DFT results

## Co2Si2Zr [#139], +3% biaxial strain in the (100) plane
DFT (r2SCAN) results
remark: doubtful
energy relative to the unstrained cell: 25.98 meV/atom

## Cu2SnTe3 [#44], +1% biaxial strain in the (010) plane
hybrid DFT (HSE06) results
energy relative to the unstrained cell: 1.709 meV/atom
mean in-plane stress, positive in tension: 0.928 GPa

## ZnPo [P63mc], +2% biaxial strain in the (0001) plane
DFT (PBEsol) results
energy relative to the unstrained cell: 6.289 meV/atom
mean in-plane stress, positive in tension: 1.585 GPa

## C5H5ClIN [#11], -2.25% uniaxial strain along [001], other dimensions held
rVV10 results
energy relative to the unstrained cell: 0.660 meV/atom
uniaxial stress, positive in tension: -0.713 GPa